| Formula | Case | Functional | Remark | Result |
|---|---|---|---|---|
| clean TiN(100) surface | ordered monolayer of the alcohol C18H38O (R-OH → RO* + ½ H2, R = octadecyl), 3.2 molecules per nm², 2 per cell | BEEF-vdW on rev-vdW-DF2 geometries | not checked against measurements | energy of reaction per attached molecule starting from the unfunctionalised substrate and the gas (negative if downhill) -2.31 eV; bare-substrate work function 3.14 eV |
| uncovered (110) surface of TiO2 with the rutile structure | ordered monolayer of the phosphonic acid C2H7O3P (R-PO(OH)2 → RPO3H* + H*, R = ethyl, H* on a surface anion), 5.23 molecules per nm², 2 per cell | rev-vdW-DF2 | not checked against measurements; sensitive to the slab's thickness; not every molecule is bonded to the surface; a proton has passed between the heads, so the equation gives their average form | energy of reaction per attached molecule starting from the unfunctionalised substrate and the gas (negative if downhill) -1.97 eV; SAM formation energy per area vs the unfunctionalized surface and gas-phase precursor (favorable when negative) -10.3 eV/nm² |
| uncovered (110) surface of GeO2 with the rutile structure | ordered monolayer of the sulfonic acid C10H5F17O3S (R-SO3H → RSO3* + H*, R = 1H,1H,2H,2H-perfluorodecyl, H* on a surface anion), 3.74 molecules per nm², 2 per cell | r2SCAN+rVV10 on rev-vdW-DF2 geometries | not checked against measurements; sensitive to the slab's thickness | energy of reaction per attached molecule starting from the unfunctionalised substrate and the gas (negative if downhill) -3.09 eV |
| bare Ni(111) | ordered monolayer of the carboxylic acid C11H5F17O2 (R-COOH → RCOO* + ½ H2, R = 1H,1H,2H,2H-perfluorodecyl), 2.75 molecules per nm², 1 per cell | rev-vdW-DF2 | not checked against measurements | energy of reaction per attached molecule starting from the unfunctionalised substrate and the gas (negative if downhill) -1.40 eV; SAM formation energy per area vs the unfunctionalized surface and gas-phase precursor (favorable when negative) -3.8 eV/nm²; bare-substrate work function 5.36 eV |
| bare Ru(0001) | ordered monolayer of the sulfonic acid C10H5F17O3S (R-SO3H → RSO3* + ½ H2, R = 1H,1H,2H,2H-perfluorodecyl), 2.65 molecules per nm², 1 per cell | rev-vdW-DF2 | not checked against measurements | energy of reaction per attached molecule starting from the unfunctionalised substrate and the gas (negative if downhill) -2.42 eV; SAM formation energy per area vs the unfunctionalized surface and gas-phase precursor (favorable when negative) -6.4 eV/nm²; bare-substrate work function 5.35 eV |
| bare WC(0001), ending in W | ordered monolayer of the phosphonic acid C10H6F17O3P (R-PO(OH)2 → RPO3H* + ½ H2, R = 1H,1H,2H,2H-perfluorodecyl), 2.28 molecules per nm², 1 per cell | optB88-vdW on rev-vdW-DF2 geometries | not checked against measurements | energy of reaction per attached molecule starting from the unfunctionalised substrate and the gas (negative if downhill) -3.70 eV |
| bare Al(111) substrate | ordered monolayer of the thiol C12H23F3S (R-SH → RS* + ½ H2, R = 12,12,12-trifluorododecyl), 4.15 molecules per nm², 2 per cell | r2SCAN+rVV10 on rev-vdW-DF2 geometries | not checked against measurements; a thicker slab binds a little more weakly | energy of reaction per attached molecule starting from the unfunctionalised substrate and the gas (negative if downhill) -2.13 eV |
| bare tetragonal SrTiO3(001), TiO2-ended | ordered monolayer of the carboxylic acid C7H6O2 (R-COOH → RCOO* + H*, R = phenyl, H* on a surface anion), 3.3 molecules per nm², 1 per cell | rev-vdW-DF2 | not checked against measurements | energy of reaction per attached molecule starting from the unfunctionalised substrate and the gas (negative if downhill) -2.45 eV; SAM formation energy per area vs the unfunctionalized surface and gas-phase precursor (favorable when negative) -8.1 eV/nm² |
| bare (001) face of tetragonal W2N adopting the β-Mo2N structure | ordered monolayer of the amine C8H19N (R-NH2 → RNH2*, R = octyl), 5.46 molecules per nm², 1 per cell | r2SCAN+rVV10 on rev-vdW-DF2 geometries | not checked against measurements; the uncoated surface has a lower, rebuilt form | energy of reaction per attached molecule starting from the unfunctionalised substrate and the gas (negative if downhill) -1.97 eV |
| clean ZrN(100) surface | ordered monolayer of the thiol C6H6S (R-SH → RS* + ½ H2, R = phenyl), 3.18 molecules per nm², 1 per cell | r2SCAN+rVV10 on rev-vdW-DF2 geometries | not checked against measurements | energy of reaction per attached molecule starting from the unfunctionalised substrate and the gas (negative if downhill) -2.64 eV; bare-substrate work function 2.28 eV |
| bare Ir(111) substrate | ordered monolayer of the alkyne C10H18 (R-C≡CH → RCC* + ½ H2, R = octyl), 3.93 molecules per nm², 1 per cell | BEEF-vdW on rev-vdW-DF2 geometries | not checked against measurements; a thicker slab probably binds a little more strongly | energy of reaction per attached molecule starting from the unfunctionalised substrate and the gas (negative if downhill) -1.72 eV |
| bare AlN(10-10) | ordered monolayer of the thiol C6HF5S (R-SH → RS* + H*, R = pentafluorophenyl, H* on a surface anion), 2.59 molecules per nm², 2 per cell | optB88-vdW on rev-vdW-DF2 geometries | not checked against measurements | energy of reaction per attached molecule starting from the unfunctionalised substrate and the gas (negative if downhill) -3.77 eV |
| clean wurtzite ZnO(10-10) | ordered monolayer of the sulfonic acid C18H38O3S (R-SO3H → RSO3* + H*, R = octadecyl, H* on a surface anion), 2.98 molecules per nm², 1 per cell | BEEF-vdW on rev-vdW-DF2 geometries | not checked against measurements | energy of reaction per attached molecule starting from the unfunctionalised substrate and the gas (negative if downhill) -3.82 eV |
| clean MgO(100) surface | ordered monolayer of the amine C6H7N (R-NH2 → RNH2*, R = phenyl), 4.55 molecules per nm², 2 per cell | r2SCAN+rVV10 on rev-vdW-DF2 geometries | not checked against measurements; not every molecule is bonded to the surface | energy of reaction per attached molecule starting from the unfunctionalised substrate and the gas (negative if downhill) -0.99 eV |
| bare RuO2(110) | ordered monolayer of the carboxylic acid C19H38O2 (R-COOH → RCOO* + H*, R = octadecyl, H* on a surface anion), 3.4 molecules per nm², 2 per cell | rev-vdW-DF2 | not checked against measurements; r2SCAN+rVV10's magnetism here may be an artefact; without spin, though the layer may be magnetic | energy of reaction per attached molecule starting from the unfunctionalised substrate and the gas (negative if downhill) -3.79 eV; SAM formation energy per area vs the unfunctionalized surface and gas-phase precursor (favorable when negative) -12.9 eV/nm² |
| clean NiAl(110) surface | ordered monolayer of the thiol C6HF5S (R-SH → RS* + ½ H2, R = pentafluorophenyl), 2.89 molecules per nm², 1 per cell | optB88-vdW on rev-vdW-DF2 geometries | not checked against measurements | energy of reaction per attached molecule starting from the unfunctionalised substrate and the gas (negative if downhill) -1.47 eV |
| H-capped Ge(111) (every first-layer Ge bearing a single H) | ordered monolayer of the alkene C14H28 (Ge-H* + R-CH=CH2 → Ge-CH2CH2R*, R = dodecyl), 3.61 molecules per nm², 1 per cell | optB88-vdW on rev-vdW-DF2 geometries | not checked against measurements | energy of reaction per attached molecule starting from the unfunctionalised substrate and the gas (negative if downhill) -2.68 eV |
| bare β-Ga2O3(010) | ordered monolayer of the sulfonic acid C6H6O3S (R-SO3H → RSO3* + H*, R = phenyl, H* on a surface anion), 4.37 molecules per nm², 3 per cell | BEEF-vdW on rev-vdW-DF2 geometries | not checked against measurements; the uncoated surface has a lower, rebuilt form | energy of reaction per attached molecule starting from the unfunctionalised substrate and the gas (negative if downhill) -2.15 eV |
| 4H-SiC(0001), with one OH on each top Si atom | ordered monolayer of the silanetriol C4H12O3Si (O-H* + R-Si(OH)3 → O-Si(OH)2R* + H2O, R = butyl), 3.49 molecules per nm², 2 per cell | optB88-vdW on rev-vdW-DF2 geometries | not checked against measurements; on the hexagonally stacked one of this polytype's two terraces; the silanes aren't cross-linked | energy of reaction per attached molecule starting from the unfunctionalised substrate and the gas (negative if downhill) -0.89 eV |
| bare Ta(110) substrate | ordered monolayer of the amine C10H6F17N (R-NH2 → RNH2*, R = 1H,1H,2H,2H-perfluorodecyl), 2.61 molecules per nm², 1 per cell | BEEF-vdW on rev-vdW-DF2 geometries | not checked against measurements | energy of reaction per attached molecule starting from the unfunctionalised substrate and the gas (negative if downhill) -1.69 eV; bare-substrate work function 5.01 eV |
| clean GaN(10-10) surface | ordered monolayer of the phosphonic acid C2H7O3P (R-PO(OH)2 → RPO3H* + H*, R = ethyl, H* on a surface anion), 2.43 molecules per nm², 2 per cell | BEEF-vdW on rev-vdW-DF2 geometries | not checked against measurements; protons moved, so the layer isn't quite the equation's product | energy of reaction per attached molecule starting from the unfunctionalised substrate and the gas (negative if downhill) -4.87 eV |
| bare Cu(100) substrate | ordered monolayer of the carboxylic acid C7H5F9O2 (R-COOH → RCOO* + ½ H2, R = 1H,1H,2H,2H-perfluorohexyl), 3.16 molecules per nm², 1 per cell | optB88-vdW on rev-vdW-DF2 geometries | not checked against measurements | energy of reaction per attached molecule starting from the unfunctionalised substrate and the gas (negative if downhill) -1.64 eV |
| clean monoclinic ZrO2(-111) | ordered monolayer of the carboxylic acid C12H24O2 (R-COOH → RCOO* + H*, R = undecyl, H* on a surface anion), 4.51 molecules per nm², 2 per cell | rev-vdW-DF2 | not checked against measurements | energy of reaction per attached molecule starting from the unfunctionalised substrate and the gas (negative if downhill) -2.73 eV; SAM formation energy per area vs the unfunctionalized surface and gas-phase precursor (favorable when negative) -12.3 eV/nm² |
| clean RuAl(110) surface | ordered monolayer of the carboxylic acid C12H22O2 (R-COOH → RCOO* + ½ H2, R = undec-10-enyl), 5.32 molecules per nm², 2 per cell | optB88-vdW on rev-vdW-DF2 geometries | not checked against measurements; r2SCAN+rVV10's magnetism here may be an artefact | energy of reaction per attached molecule starting from the unfunctionalised substrate and the gas (negative if downhill) -2.71 eV |
| H-capped Si(110) (every first-layer Si bearing a single H) | ordered monolayer of the alkyne C10H18 (Si-H* + R-C≡CH → Si-CH=CHR*, R = octyl), 3.19 molecules per nm², 2 per cell | rev-vdW-DF2 | not checked against measurements | energy of reaction per attached molecule starting from the unfunctionalised substrate and the gas (negative if downhill) -2.63 eV; SAM formation energy per area vs the unfunctionalized surface and gas-phase precursor (favorable when negative) -8.4 eV/nm² |
| bare W(110) substrate | ordered monolayer of the carboxylic acid C12H24O3 (R-COOH → RCOO* + ½ H2, R = 11-hydroxyundecyl), 4.72 molecules per nm², 1 per cell | r2SCAN+rVV10 on rev-vdW-DF2 geometries | not checked against measurements; a carboxylate has bent over, and binds through its carbon too | energy of reaction per attached molecule starting from the unfunctionalised substrate and the gas (negative if downhill) -3.31 eV |
| bare hexagonal La2O3(0001) | ordered monolayer of the thiol C8H18S (R-SH → RS* + H*, R = octyl, H* on a surface anion), 2.99 molecules per nm², 2 per cell | BEEF-vdW on rev-vdW-DF2 geometries | not checked against measurements; includes a rearrangement of the surface | energy of reaction per attached molecule starting from the unfunctionalised substrate and the gas (negative if downhill) -1.33 eV |
| bare Mo(110) | ordered monolayer of the thiol C11H25NS (R-SH → RS* + ½ H2, R = 11-aminoundecyl), 3.58 molecules per nm², 1 per cell | BEEF-vdW on rev-vdW-DF2 geometries | not checked against measurements | energy of reaction per attached molecule starting from the unfunctionalised substrate and the gas (negative if downhill) -3.05 eV; bare-substrate work function 4.79 eV |
| bare Rh(111) | ordered monolayer of the phosphonic acid C6H7O3P (R-PO(OH)2 → RPO3* + H2, R = phenyl), 3.22 molecules per nm², 1 per cell | optB88-vdW on rev-vdW-DF2 geometries | not checked against measurements | energy of reaction per attached molecule starting from the unfunctionalised substrate and the gas (negative if downhill) -1.33 eV |
| bare Au(111) substrate | ordered monolayer of the phosphonic acid C2H7O3P (R-PO(OH)2 → RPO3H* + ½ H2, R = ethyl), 3.43 molecules per nm², 1 per cell | rev-vdW-DF2 | not checked against measurements; without the herringbone reconstruction | energy of reaction per attached molecule starting from the unfunctionalised substrate and the gas (negative if downhill) -0.51 eV; SAM formation energy per area vs the unfunctionalized surface and gas-phase precursor (favorable when negative) -1.8 eV/nm²; bare-substrate work function 5.46 eV |
| bare Co(0001) | ordered monolayer of the alkyne C8H6 (R-C≡CH → RCC* + ½ H2, R = phenyl), 4.76 molecules per nm², 2 per cell | r2SCAN+rVV10 on rev-vdW-DF2 geometries | not checked against measurements | energy of reaction per attached molecule starting from the unfunctionalised substrate and the gas (negative if downhill) -2.28 eV; bare-substrate work function 5.14 eV |